Computed values

niobium(IV) sulfide (NbS$_2$), 2D slab by DFT (LDA) → mean density of states in a window of roughly ±0.2 eV centred on E$_F$ 0.863 states/eV per atom
tantalum disulphide (TaS$_2$), 2D slab, 2L, θ = 180°, S-over-hollow registry by PBE+D3(BJ) → mean density of states in a window of roughly ±0.2 eV centred on E$_F$ 0.742 states/eV per atom, bilayer binding energy 0.539 J/m²